First-principles data

When ScB3N4 (P-6m2, no. 187) (on the lattice of AlB3N4) is calculated with PBE+D3(BJ), the average distance from each atom to its closest neighbor is 1.565 Å and the average of the 3 shortest interatomic distances from the Sc site is 1.564 Å. We ran DFT (PBEsol) on AlBiO4 (P-421m) (on the lattice of AlNbO4) and found that its average distance from each atom to its closest neighbor is 1.920 Å and its average of the 6 shortest interatomic distances from the Bi site is 2.056 Å. When a 2D sheet of CuZnPCl (on the lattice of MnZnPCl) is calculated with DFT (PBE), the average distance from each atom to its closest neighbor is 2.328 Å, the out-of-plane distance between the outermost atoms is 3.186 Å and the average of the 4 shortest interatomic distances from the Cu site is 2.401 Å. We ran DFT (PBEsol) on ReZn (Pm-3m) (on the lattice of MnZn) and found that its average distance from each atom to its closest neighbor is 2.543 Å and its average of the 8 shortest interatomic distances from the Re site is 2.543 Å.